Formula & Case & Theory & Remark & Transition-state energy difference between the inhibited and uninhibited surfaces (inhibited − uninhibited, each at its best site) [eV] \\
\hline
amorphous Al$_2$O$_3$ with 7.2 OH per 100 Å² of surface & reaction MoF6 → MoF5* + F* at a full inhibitor layer of ethanol (bound by EtOH + OH* → C2H5O* + H2O; 5.4 per nm²), 1.11 nm² of surface per supercell & HSE06-D3(BJ)//r²SCAN+rVV10 & not checked against measurements; one patch of a glass that a learned potential made; the slab has a lower form & 1.64 \\